DFT results

[HSE06] K2S2O5 (P21/m, #11), ε_biax = -1.5% in the (001) plane: theoretical direct band gap = 4.970 eV, E_strain = 1.182 meV atom⁻¹, mean in-plane stress (negative in compression) = -0.656 GPa
[PBEsol] Li2MgGeTe4 (I-4, #82), ε_biax = +1% in the (001) plane: theoretical direct band gap = 1.320 eV
[PBEsol] ZrMnCoGe (F-43m, #216) (remark: doubtful: the gap is so narrow that the bands may be crossed or inverted): theoretical direct band gap = 0.097 eV
[HSE06+D3(BJ)] W2MoS6 (Cm): theoretical direct band gap = 2.014 eV